First-principles data

| Formula | Symmetry | Case | Functional | Remark | Result |
|---|---|---|---|---|---|
| LiTlZnSe2 | #156 | antimony-for-selenium substitution (next to 1 Li and 3 Zn), 1-in-12 replacement | DFT-r2SCAN | doubtful: the moment doesn't fit the electron count, so bands are partly filled on this k-mesh | cell spin magnetic moment 0.555 μ_B; maximum site-projected spin moment 0.118 μ_B |
| LaAgOSe | P4/nmm | (100) surface, 8.2 Å film | DFT (LDA) | - | electron affinity (EA) 3.11 eV |
| A15 V3Ir | - | lithium-for-iridium substitution, 1-in-8 replacement | DFT-HSE06 | - | N(E) within ~0.4 eV of EF 0.508 states/eV per atom |
| CaSnF6 | #225 | (001) surface, thickness t = 8.4 Å | DFT-HSE06 | - | E_vac − E_VBM 11.19 eV |
| BaCuSb | #194 | (11-20) surface, thickness t = 4.5 Å | PET-OMat-S (machine-learned potential) | - | surface energy 0.54 J m-2 |
| ZnTiNb2O8 | #3 | neutral titanium on the niobium site (6-fold site), 24 atoms per supercell, pure elements as reference | mBEEF | doubtful: it includes the strain energy of another functional's geometry | formation enthalpy 1.23 eV |
| AcScTeO6 | #149 | neutral oxygen vacancy, 27 atoms per supercell | DFT-r2SCAN | - | average outward displacement of the defect's nearest neighbors 0.053 Å; maximum host-atom displacement 0.332 Å |
| Mg3Pd2Ag3 | P-62m | (10-10) surface, 6.3 Å film | DFT-r2SCAN | doubtful | N(E) within ~0.2 eV of EF 0.317 states/eV per atom |
| SrSnGe | #156 | indium-for-tin substitution, 1-in-9 replacement | DFT-r2SCAN | doubtful | substitutional energy -0.12 eV |
| ScAl2 | P63/mmc | (10-10) surface, 13.8 Å film | DFT (LDA) | - | N(E) within ~0.2 eV of EF 0.741 states/eV per atom |
| Fe5Ir4 | #139 | - | DFT-PBEsol | not the ground state | incompressibility 239 GPa |
| Rh4PtAl5 | #123 | - | DFT-PBEsol | - | calculated bandgap 0.00 eV |